## double perovskite strontium aluminum niobate, H at an interstitial site
r²SCAN with HSE06 band edges results
transition level above valence band (+1/0): 3.71 eV
transition level below conduction band (+1/0): 0.81 eV
transition level above valence band (0/-1): 3.89 eV
transition level below conduction band (0/-1): 0.62 eV